We ran DFT-r2SCAN on Sn(CO3)2 (Pa-3) and found that its calculated density is 3.70 g/cm3 and its E_coh is 5.44 eV per atom.
We ran DFT-r2SCAN on the (130) surface plane of ThCo2Ni3 (Cmmm) and found that its work function is 3.83 eV.
When the (001) surface plane of In3Te2Se2 (C2/m) is calculated with r2SCAN+rVV10, the surface formation energy is 0.31 J/m^2.
We ran r2SCANh on CaCd3O4 (Cmmm) and found that its computed Eg is 1.54 eV.
When NbSe2I2 (C2/m) is calculated with AMSET without the carriers' screening of phonons (r2SCAN's bands fitted to HSE06's, with spin-orbit coupling), the μh (AMSET, 600 K) is 4 cm2/V·s, the p-type PF_max (AMSET, 600 K) is 5.2 μW/(cm K²), the AMSET-predicted Seebeck coefficient α at nh = 10¹⁹ cm⁻³ and T = 600 K is 537 μV/K, the p-type zT_max at 600 K for an assumed κ_lat is 0.29, the AMSET hole mobility along the second-best axis at 600 K is 5 cm2/V·s and the intrinsic hole–polar-phonon scattering rate at 600 K is 139.8 per ps.
We ran r2SCAN+U on Cu6CoO8Cl (Fm-3m) and found that its modulus of rigidity (G) is 52 GPa and its elastic modulus (E) is 142 GPa.
When YPd2Ga (Pnma) is calculated with DFT-r2SCAN, the calculated density is 8.46 g/cm3, the ΔE vs. competing phases is -14 meV atom⁻¹, the E_coh is 4.71 eV per atom and the N(EF) is 0.57 per eV per atom.
When LiLa3Al2 (P-3m1) is calculated with r2SCAN, for the best-conducting or the mean polarisation (remark: above a zero of ε1 at 0.38 eV that is too damped to count), the ħω_p of the lowest plasmon (most conductive polarisation or polarisation average) is 5.17 eV.
We ran r2SCAN+rVV10 on Zr2PdSb3 (P-4m2) and found that its ΔHf is -0.69 eV per atom.
When SiTe (R3m) is calculated with optB86b-vdW, the magnetization M is 0.00 μ_B/atom.
We ran DFT-HSE06 on ErZnAsO (P4/nmm) and found that its calculated density is 7.93 g/cm3 and its ΔE vs. competing phases is -3 meV atom⁻¹.
When ZnSb2 (I4122) is calculated with r2SCAN+rVV10, the phonon mean free path at which the normalized cumulative κL reaches 0.5 (BTE with r2SCAN, T = 300 K) is 38.6 nm and the four-phonon contribution to the total scattering rate of heat-carrying phonons at 300 K (BTE, r2SCAN) is 12.0 %.